First-principles data

P on Si's site next to P on Si's site in β-Si3N4 (P63/m) (charge +1, spin 1/2, about C1 symmetry) was studied in PBEsol on HSE06 geometries (remark: this charge is never the stable one), where its total spin population on the N atoms equals 0.44 electrons, its total spin population on the P atoms equals 0.46 electrons and its total spin population on the Si atoms equals 0.10 electrons.